First-principles data

| crystal | space group | case | functional | remark | result |
|---|---|---|---|---|---|
| Al3Pt2 | P-3m1 | molybdenum incorporated on the platinum sublattice, 1 out of 18 | PBEsol+DMFT | - | largest lasting moment of a d shell in the paramagnet 0.271 μB; largest instantaneous moment of a d shell 1.729 μB |
| trirutile O6Ta2V | - | molybdenum incorporated on the vanadium sublattice, 1 out of 4 | PBEsol+DMFT | not the ground state | largest lasting moment of a d shell in the paramagnet 2.895 μB; largest instantaneous moment of a d shell 2.997 μB |
| AsNNi2SbSr2 | P1 | - | PBEsol+DMFT | - | largest lasting moment of a d shell in the paramagnet 0.100 μB; largest instantaneous moment of a d shell 1.073 μB; mass enhancement of the quasiparticles 1.254 |
| Cl6MgMnRb | C2 | (100) face, 6.5 Å slab | PBEsol+DMFT | - | largest lasting moment of a d shell in the paramagnet 4.052 μB; largest instantaneous moment of a d shell 4.139 μB |